Simulation summary

Task: estimate the revPBE result for a neutral O vacancy in anatase-type ZrO2 (I41/amd) (30-atom cell, O-rich) (remark: doubtful: it includes the strain energy of another functional's geometry).
Answer: formation energy 6.18 eV

Q: What does DFT-PBEsol give for a neutral Al vacancy (next to 6 Al and 4 Pt) in Pt2CuAl6 (P-3m1) (36-atom cell)?
A: The density of states within about 0.4 eV of the Fermi level is 0.356 states/eV per atom.